[DFT-r2SCAN] amorphous InGaZnO₄ generated with a cooling rate of 3 K/ps, O atom (neighbours Zn at 1.93 Å (which has 4 O), Zn at 1.95 Å (4 O), In at 2.09 Å (4 O); 2.31 Å from the defect) at an O vacancy (charge +1; the missing O was bonded to 1 In, 1 Ga and 2 Zn; nearest metals Zn at 1.9 Å, Ga at 2.0 Å, In at 2.5 Å, Zn at 2.9 Å and Ga at 3.7 Å) (remark: a learned potential made the glass; this form is never the stable one in HSE06): net s spin on the atom (in its PAW sphere) = 0.004 electrons, net p spin on the atom (in its PAW sphere) = 0.057 electrons
[HSE06 on r²SCAN geometries] non-crystalline Ga-Zn oxide of metal composition Ga:Zn = 1:5, Ga atom (neighbours O at 1.82, 1.83 and 1.91 Å; nearest metal Zn at 2.52 Å; 4.7 Å from the defect) with the most spin in its sphere at an O vacancy holding one H (charge 0; as H on metal; the missing O was bonded to 1 Ga and 3 Zn; nearest metals Ga at 1.7 Å, Zn at 2.2 Å, Zn at 2.3 Å, Zn at 2.7 Å and Zn at 3.3 Å) (remark: a learned potential made the glass; it may ionize in a larger cell; this form is never the stable one in HSE06): net s spin on the atom (in its PAW sphere) = 0.098 electrons, net p spin on the atom (in its PAW sphere) = 0.115 electrons, net d spin on the atom (in its PAW sphere) = 0.013 electrons
[LAK on r²SCAN geometries] amorphous mixed oxide of indium, gallium and zinc in the atomic proportions 5:1:3, O atom (neighbours Ga at 1.90 Å (which has 4 O), Zn at 1.99 Å (4 O), Zn at 2.14 Å (3 O), In at 2.19 Å (5 O); 3.0 Å from the defect) at an O vacancy (charge +1; the missing O was bonded to 2 In and 2 Zn; nearest metals Zn at 2.0 Å, Zn at 2.0 Å, In at 2.5 Å, In at 2.7 Å and Zn at 2.8 Å) (remark: a learned potential made the glass; it may ionize in a larger cell; this form is never the stable one in HSE06): net s spin on the atom (in its PAW sphere) = 0.008 electrons, net p spin on the atom (in its PAW sphere) = 0.040 electrons
[LAK on r²SCAN geometries] amorphous mixed oxide of indium, gallium and zinc in the atomic proportions 2:1:3, In atom (neighbours O at 2.11, 2.12, 2.13, 2.13, 2.33 and 2.35 Å; nearest metal Ga at 3.06 Å; 3.94 Å from the defect) at interstitial H (charge 0; as H on metal; nearest metals Zn at 1.6 Å, Zn at 1.7 Å, Zn at 1.9 Å, Zn at 3.2 Å and Zn at 3.2 Å) (remark: a learned potential made the glass; the structure isn't a minimum in HSE06; this form is never the stable one in HSE06): net s spin on the atom (in its PAW sphere) = -0.003 electrons, net p spin on the atom (in its PAW sphere) = 0.000 electrons, net d spin on the atom (in its PAW sphere) = 0.004 electrons
[HSE06 on r²SCAN geometries] non-crystalline Ga-Zn oxide of metal composition Ga:Zn = 1:1, O atom (neighbours Ga at 1.83 Å (which has 3 O), Ga at 1.86 Å (4 O), Zn at 2.18 Å (4 O); 2.8 Å from the defect) at an O vacancy (charge +1; the missing O was bonded to 1 Ga and 2 Zn; nearest metals Zn at 1.7 Å, Ga at 1.9 Å, Zn at 2.1 Å, Ga at 3.1 Å and Ga at 3.4 Å) (remark: a learned potential made the glass; this form is never the stable one in HSE06): net s spin on the atom (in its PAW sphere) = 0.005 electrons, net p spin on the atom (in its PAW sphere) = 0.076 electrons
[HSE06 on r²SCAN geometries] non-crystalline In-Zn oxide of metal composition In:Zn = 1:3, Zn atom (neighbours O at 1.89, 1.98, 2.03 and 2.06 Å; H at 1.98 Å; nearest metal Zn at 2.95 Å; 1.98 Å from the defect) at interstitial H (charge 0; as H on metal; nearest metals Zn at 1.8 Å, Zn at 2.0 Å, In at 2.3 Å, In at 3.0 Å and Zn at 3.1 Å) (remark: a learned potential made the glass; the structure isn't a minimum in HSE06; this form is never the stable one in HSE06): net s spin on the atom (in its PAW sphere) = -0.008 electrons, net p spin on the atom (in its PAW sphere) = 0.000 electrons, net d spin on the atom (in its PAW sphere) = 0.025 electrons
[HSE06 on r²SCAN geometries] amorphous In-Zn oxide (In:Zn = 1:1), In atom (neighbours O at 2.04, 2.11, 2.12, 2.27 and 2.40 Å; nearest metal Zn at 3.27 Å; 5.8 Å from the defect) at an O vacancy (charge +1; the missing O was bonded to 1 In and 3 Zn; nearest metals In at 1.8 Å, Zn at 1.9 Å, Zn at 2.2 Å, Zn at 2.6 Å and Zn at 3.3 Å) (remark: a learned potential made the glass; it may ionize in a larger cell; this form is never the stable one in HSE06): net s spin on the atom (in its PAW sphere) = 0.002 electrons, net p spin on the atom (in its PAW sphere) = 0.000 electrons, net d spin on the atom (in its PAW sphere) = 0.000 electrons
[LAK on r²SCAN geometries] amorphous Ga2O3, H atom (neighbours Ga at 1.65 Å (which has 4 O), Ga at 1.70 Å (4 O); nearest O at 2.35 and 2.46 Å) at an O vacancy holding one H (charge 0; as H on metal; the missing O was bonded to 3 Ga; nearest metals Ga at 1.7 Å, Ga at 1.8 Å, Ga at 2.4 Å, Ga at 3.0 Å and Ga at 3.2 Å) (remark: a learned potential made the glass; this form is never the stable one in HSE06): net s spin on the atom (in its PAW sphere) = 0.000 electrons
[LAK on r²SCAN geometries] amorphous In-Ga-Zn oxide (In:Ga:Zn = 1:1:2), In atom (neighbours O at 2.06, 2.07, 2.10, 2.15 and 2.16 Å; nearest metal Zn at 3.00 Å; 4.77 Å from the defect) at an O vacancy (charge +1; the missing O was bonded to 1 In and 2 Ga; nearest metals Ga at 1.8 Å, In at 2.3 Å, Ga at 3.0 Å, Zn at 3.1 Å and Ga at 3.4 Å) (remark: a learned potential made the glass; it may ionize in a larger cell; this form is never the stable one in HSE06): net s spin on the atom (in its PAW sphere) = 0.011 electrons, net p spin on the atom (in its PAW sphere) = 0.006 electrons, net d spin on the atom (in its PAW sphere) = 0.002 electrons
[HSE06 on r²SCAN geometries] non-crystalline In-Ga oxide of metal composition In:Ga = 1:1, Ga atom (neighbours O at 1.83, 1.84 and 1.89 Å; nearest metal Ga at 3.02 Å; 1.77 Å from the defect) with the most spin in its sphere at an O vacancy (charge +1; the missing O was bonded to 3 Ga; nearest metals Ga at 1.8 Å, Ga at 2.5 Å, Ga at 2.7 Å, In at 3.0 Å and Ga at 3.3 Å) (remark: a learned potential made the glass; it may ionize in a larger cell; this form is never the stable one in HSE06): net s spin on the atom (in its PAW sphere) = 0.118 electrons, net p spin on the atom (in its PAW sphere) = 0.101 electrons, net d spin on the atom (in its PAW sphere) = 0.008 electrons
[DFT-r2SCAN] amorphous mixed oxide of indium, gallium and zinc in the atomic proportions 1:4:1, In atom (neighbours O at 2.11, 2.11, 2.13, 2.16, 2.30 and 2.33 Å; nearest metal Ga at 3.03 Å; 3.62 Å from the defect) at an O vacancy (charge +1; the missing O was bonded to 2 Ga and 1 Zn; nearest metals Zn at 1.8 Å, Ga at 1.8 Å, Ga at 2.3 Å, Zn at 3.5 Å and In at 3.6 Å) (remark: a learned potential made the glass; this form is never the stable one in HSE06): net s spin on the atom (in its PAW sphere) = 0.001 electrons, net p spin on the atom (in its PAW sphere) = 0.000 electrons, net d spin on the atom (in its PAW sphere) = 0.000 electrons
[HSE06 on r²SCAN geometries] amorphous In-Ga-Zn oxide (In:Ga:Zn = 1:3:2), Zn atom (neighbours O at 2.02, 2.07, 2.12, 2.12 and 2.15 Å; nearest metal Zn at 3.02 Å; 4.41 Å from the defect) at interstitial H (charge 0; as H on metal; nearest metals Zn at 1.6 Å, Ga at 2.5 Å, Zn at 2.8 Å, Ga at 3.0 Å and In at 3.2 Å) (remark: a learned potential made the glass; the structure isn't a minimum in HSE06; this form is never the stable one in HSE06): net s spin on the atom (in its PAW sphere) = -0.001 electrons, net p spin on the atom (in its PAW sphere) = 0.000 electrons, net d spin on the atom (in its PAW sphere) = 0.002 electrons
[LAK on r²SCAN geometries] amorphous mixed oxide of indium, gallium and zinc in the atomic proportions 2:3:1, In atom (neighbours O at 2.07, 2.09, 2.09, 2.16 and 2.32 Å; nearest metal Ga at 3.11 Å; 2.13 Å from the defect) at an O vacancy (charge +1; the missing O was bonded to 1 In and 2 Ga; nearest metals Ga at 1.7 Å, In at 2.1 Å, Ga at 2.6 Å, Ga at 2.6 Å and Ga at 3.4 Å) (remark: a learned potential made the glass; this form is never the stable one in HSE06): net s spin on the atom (in its PAW sphere) = 0.009 electrons, net p spin on the atom (in its PAW sphere) = 0.014 electrons, net d spin on the atom (in its PAW sphere) = 0.009 electrons
[DFT-r2SCAN] amorphous Ga-Zn oxide (Ga:Zn = 2:1), Ga atom (neighbours O at 1.82, 1.82, 1.89 and 2.02 Å; nearest metal Zn at 2.84 Å; 4.64 Å from the defect) at an O vacancy holding one H (charge 0; as H on metal; the missing O was bonded to 2 Ga and 1 Zn; nearest metals Ga at 1.8 Å, Ga at 2.1 Å, Zn at 2.4 Å, Ga at 3.6 Å and Ga at 3.6 Å) (remark: a learned potential made the glass; it may ionize in a larger cell; this form is never the stable one in HSE06): net s spin on the atom (in its PAW sphere) = 0.010 electrons, net p spin on the atom (in its PAW sphere) = 0.004 electrons, net d spin on the atom (in its PAW sphere) = 0.000 electrons
[DFT-r2SCAN] non-crystalline In-Ga oxide of metal composition In:Ga = 1:2, In atom (neighbours O at 2.09, 2.14, 2.18, 2.28 and 2.42 Å; nearest metal In at 3.13 Å; 2.01 Å from the defect) at an O vacancy (charge +1; the missing O was bonded to 2 In and 1 Ga; nearest metals Ga at 1.7 Å, In at 2.0 Å, In at 2.3 Å, Ga at 3.4 Å and Ga at 3.4 Å) (remark: a learned potential made the glass; this form is never the stable one in HSE06): net s spin on the atom (in its PAW sphere) = 0.043 electrons, net p spin on the atom (in its PAW sphere) = 0.028 electrons, net d spin on the atom (in its PAW sphere) = 0.008 electrons
[DFT-r2SCAN] amorphous In-Ga-Zn oxide (In:Ga:Zn = 3:1:2), In atom (neighbours O at 2.12, 2.16, 2.17, 2.22, 2.24 and 2.27 Å; nearest metal Zn at 3.23 Å; 4.0 Å from the defect) at interstitial H (charge 0; as H on metal; nearest metals Zn at 1.9 Å, In at 2.0 Å, Ga at 2.6 Å, In at 2.9 Å and Zn at 3.0 Å) (remark: a learned potential made the glass; the structure isn't a minimum in HSE06; this form is never the stable one in HSE06): net s spin on the atom (in its PAW sphere) = -0.002 electrons, net p spin on the atom (in its PAW sphere) = -0.001 electrons, net d spin on the atom (in its PAW sphere) = 0.000 electrons